{"formula": "Ga6AlN7", "sg": "R3m, rhombohedral", "xc": "GFN1-xTB (tight binding)", "bulk modulus B [GPa]": 98}
{"formula": "FeCu2Al4", "sg": "I4/mmm, tetragonal", "xc": "MACE-MPA-0 (machine-learned potential)", "bulk modulus B [GPa]": 125}
{"formula": "Mg2Hg4MnZnTe8", "sg": "I-42m, tetragonal", "xc": "MACE-MPA-0 (machine-learned potential)", "bulk modulus B [GPa]": 37}
{"formula": "Fe4CoAl", "sg": "P4/mmm, tetragonal", "xc": "DFT (PBEsol)", "bulk modulus B [GPa]": 197}
{"formula": "Ta4Se5S3", "sg": "Cm, monoclinic", "xc": "rVV10", "bulk modulus B [GPa]": 42}
{"formula": "PtBi2Se", "sg": "R-3m, rhombohedral", "xc": "SevenNet-0 (machine-learned potential)", "remark": "doubtful: it relaxed to a cell whose proportions differ from the given one's by over 8%", "bulk modulus B [GPa]": 59}
{"formula": "LaRh6In5", "sg": "Cmmm, orthorhombic", "xc": "DFT (PBEsol)", "bulk modulus B [GPa]": 154}
{"formula": "V3Cr", "sg": "P4/mmm, tetragonal", "xc": "DFT (PBEsol)", "bulk modulus B [GPa]": 216}
{"formula": "PdPtCuAl", "sg": "Fmmm", "xc": "HSEsol", "bulk modulus B [GPa]": 202}
{"formula": "Cd3Hg3SeTe5", "sg": "P3m1", "xc": "PET-OMat-S+D3(BJ) (machine-learned potential)", "bulk modulus B [GPa]": 40}
{"formula": "zinc metasilicate", "sg": "Pnc2, orthorhombic", "xc": "SevenNet-l3i5+D3(BJ) (machine-learned potential)", "bulk modulus B [GPa]": 190, "experimental value": "ZnSiO3 (clinopyroxene P21/c): bulk modulus 68 GPa (high-pressure phase)"}
{"formula": "CrWCo10", "sg": "Cm, monoclinic", "xc": "SevenNet-0 (machine-learned potential)", "bulk modulus B [GPa]": 172}
{"formula": "Hf4Fe2PdPtSb4", "sg": "I-4, tetragonal", "xc": "PET-OMat-S (machine-learned potential)", "bulk modulus B [GPa]": 136}
{"formula": "Pt4Ag2Se3S3", "sg": "P3m1, trigonal", "xc": "PET-OMat-S+D3(BJ) (machine-learned potential)", "bulk modulus B [GPa]": 78}
{"formula": "Mn2ZnC", "sg": "P63/mmc", "xc": "PET-OMat-S (machine-learned potential)", "bulk modulus B [GPa]": 149}
{"formula": "Co4CuGa5", "sg": "P4/mmm, tetragonal", "xc": "PET-OMat-S (machine-learned potential)", "bulk modulus B [GPa]": 149}
{"formula": "Co4FePtNi12", "sg": "P-1, triclinic", "xc": "EAM (force field)", "bulk modulus B [GPa]": 182}
{"formula": "Nb3W3Mo2", "sg": "Immm", "xc": "DFT (PBEsol)", "bulk modulus B [GPa]": 260}
{"formula": "LaZn3Si", "sg": "Fmm2, orthorhombic", "xc": "MACE-MPA-0 (machine-learned potential)", "bulk modulus B [GPa]": 75}
{"formula": "BaLa4", "sg": "I4/mmm, tetragonal", "xc": "PET-OMat-S (machine-learned potential)", "bulk modulus B [GPa]": 18}
{"formula": "CdZnO2", "sg": "C2/m, monoclinic", "xc": "DFT (PBEsol)", "bulk modulus B [GPa]": 163}
{"formula": "CdZnTe2", "sg": "P3m1, trigonal", "xc": "DFT (PBEsol)", "bulk modulus B [GPa]": 45}
{"formula": "Hf3ZrTi4Mn4Ru4", "sg": "P-43m, cubic", "xc": "DFT (PBEsol)", "bulk modulus B [GPa]": 198}
{"formula": "SbScO3", "sg": "R3m, rhombohedral", "xc": "DFT (PBEsol)", "bulk modulus B [GPa]": 87}
{"formula": "KHfO3", "sg": "C2/m", "xc": "hybrid DFT (HSE06)", "bulk modulus B [GPa]": 112}
{"formula": "Mn2Pd3", "sg": "I4/mmm", "xc": "DFT (PBEsol)", "remark": "not the ground state", "bulk modulus B [GPa]": 161}
{"formula": "magnesium hafnate", "sg": "R-3, rhombohedral", "xc": "SevenNet-0 (machine-learned potential)", "bulk modulus B [GPa]": 146}
{"formula": "Sr5CaZn4", "sg": "P4/mmm, tetragonal", "xc": "DFT (PBEsol)", "bulk modulus B [GPa]": 24}
{"formula": "W4MoS6Te4", "sg": "Cm, monoclinic", "xc": "PET-MAD-S 1.6+D3(BJ) (machine-learned potential)", "bulk modulus B [GPa]": 42}
{"formula": "K4Ag2SbBi", "sg": "Amm2", "xc": "DFT (PBEsol)", "bulk modulus B [GPa]": 18}
{"formula": "Ti4Zn2Al3Ga3", "sg": "Cm, monoclinic", "xc": "PET-OMAD-S (machine-learned potential)", "bulk modulus B [GPa]": 108}
{"formula": "BaAu2GaGe", "sg": "P4/nmm, tetragonal", "xc": "PET-OMat-S (machine-learned potential)", "bulk modulus B [GPa]": 60}